Within PBEsol+DMFT, monoclinic CuIrCl6 [C2/m, monoclinic] is found to have a calculated band gap of 0.00 eV.
monoclinic La2Hf2O7 [P21, monoclinic] (with the lattice vectors of La2Ti2O7) was studied in DFT-HSE06, where its calculated band gap equals 5.63 eV. In experiments on La2Hf2O7 (Fd-3m), the band gap is 5.6 eV (film, photoconductivity).